First-principles data

Q: What does r2SCAN give for ordered Sr0.75Ca0.25B2O4(1-10) surface (space group P-1)?
A: The surface energy is 0.68 J/m².

Q: What does HSE06 give for TlAgZn2As2Se6 (space group I222)?
A: The theoretical band gap is 1.88 eV.

Task: estimate the HSE06 result for SrTa2O6 (strontium metatantalate) (space group P-31m).
Answer: formation energy -3.11 eV per atom

Task: estimate the r2SCAN+rVV10, with HSE06's ε∞ result for Mg4MnTe4S (space group I-4).
Answer: highest vibration at Γ, with the longitudinal shift 346 cm⁻¹

Task: estimate the r2SCAN result for Ta2TeO8(100) surface (space group P21/c).
Answer: surface energy 0.95 J/m²

Q: What does r2SCAN give for Sc3BN (space group R-3m)?
A: The formation energy is -1.11 eV per atom.

Task: estimate the r2SCAN+rVV10, from the elastic constants result for BeGa2GeN4 (space group I-42m).
Answer: longitudinal sound speed of a polycrystal 8.16 km/s, shear sound speed of a polycrystal 4.78 km/s and Debye temperature from the elastic constants 718 K

Task: estimate the r2SCAN+rVV10 result for a (001) slab of Ga2Te5 (digallium pentatelluride) (space group C2/m).
Answer: surface energy 0.15 J/m²

Task: estimate the DD-r2SCANH with spin-orbit coupling result for Li3Ta3OS2F12 (space group P4/n).
Answer: theoretical band gap 6.41 eV

Q: What does r2SCAN give for zinc-blende beryllium sulfide?
A: The shear modulus is 70 GPa and the Young's modulus is 169 GPa.

Q: What does r2SCAN give for Sc3CdN (space group Pm-3m)?
A: The magnetic moment is 0.00 μB per atom.

Q: What does r2SCAN give for Ag5CdSi (space group P4/mmm)?
A: The magnetic moment is 0.00 μB per atom.